Calculated properties

Y2GeTe4 (Fd-3m) was studied in HSE, where its calculated E_gap equals 1.15 eV.

Within r²SCAN, a dilute In solute in HfVB4 (#191) is found to have an In solution energy E_sol of 2.74 eV, a ΔH_sol(In) at saturation of 2.74 eV and a V(cell with one In solute) − V(pristine cell) of 2.6 Å^3.

Within r²SCAN, an interstitial S atom (S_i) in Sc3ZrN3 (#217) (remark: with one N atom pushed out of its site, with the framework broken) is found to have a binding energy of a single interstitial S atom of 2.90 eV.

Within r²SCAN, Li2Al2Se3S (#5) is found to have a volume per atom of 22.3 Å³/atom.

Within a search for surface states (r2SCAN), BiInS2 (P21/c) (remark: may differ on a face or cut of like energy; a narrow gap among heavy atoms, without spin-orbit coupling) is found to have a calculated total in-gap energy width of surface states of 0.03 eV, a calculated in-gap extent of occupied surface states above the bulk VBM of 0.03 eV and a calculated in-gap extent of unoccupied surface states below the bulk CBM of 0.00 eV.

Within HSEsol, Ti3GeO8 (#10) is found to have a calculated E_gap of 3.25 eV.

GaSiO3 (#162) was studied in r2SCAN+rVV10, with faces that a learned potential relaxed and DFT didn't, where its 5 nm particle formation energy from slabs optimized with a machine learning potential rather than DFT equals -2.384 eV/atom.

Within r2SCAN+U, Na32Mn7TiO32 (#1) is found to have a G of 29 GPa and a Young's modulus of 74 GPa.

Within r²SCAN, ordered In0.5Al0.5N (#4) is found to have a magnetic moment per atom of 0.00 μ_B/atom.

Within HSE, GeTeS (#14) is found to have a calculated E_gap of 1.87 eV.

Mg3CuGa3 (#12) was studied in r²SCAN, where its formation energy from the elements equals -0.17 eV/atom.

Within r2SCANh, ZnTi4N3 (#194) is found to have a crystal density of 5.57 g cm⁻³ and an energy relative to competing phases of 25 meV per atom.

YbCoB5O10 (P21/c) was studied in r2SCAN+U (remark: the magnetic order is undecided), where its magnetic moment per atom equals 0.00 μ_B/atom.

Within r²SCAN, MgTi2Ir3 (0001) (#164) is found to have a surface formation energy of 1.87 J/m^2.

Within r²SCAN, Mg7In2 (#162) is found to have a volume per atom of 22.8 Å³/atom.

Within a fit to the RPA's screening (on r2SCAN's bands), Sr2CdWO6 (#14) is found to have a range-separation parameter of the model dielectric function of 1.41 Å⁻¹.

Bi3S4 (#166) was studied in RPBE (remark: on (0001)), where its double-layer capacitance (RPBE) equals 12.4 μF/cm² and its potential of zero charge (RPBE) equals -0.26 V.

Within r2SCAN+rVV10, SrZnO2 (#62) is found to have a magnetic moment per atom of 0.00 μ_B/atom.

Within r²SCAN, ZnInGeAs3 (1 0 5) (#122) is found to have a surface formation energy of 0.69 J/m^2.

LiCuGa2S4 (I-4) was studied in HSE06+D3, where its calculated minimum vertical gap between the valence and conduction bands equals 3.18 eV, its calculated band gap in the presence of spin-orbit coupling equals 3.18 eV, its crystal density equals 3.79 g cm⁻³ and its energy relative to competing phases equals 2 meV per atom.

Hg12Cd11CrO24 (#12) was studied in r2SCANh, where its formation energy from the elements equals -0.88 eV/atom.

Within r2SCAN+U+rVV10, MnNbCl6 (#163) is found to have a formation energy from the elements of -1.53 eV/atom.

Within r²SCAN, CaGaGeH (#156) is found to have a crystal density of 4.36 g cm⁻³, an energy relative to competing phases of -21 meV per atom and a cohesive energy of the solid of 3.31 eV/atom.

Within r2SCAN+rVV10, BiAl7Si16O42(O2)3 (#1) is found to have a magnetic moment per atom of 0.00 μ_B/atom.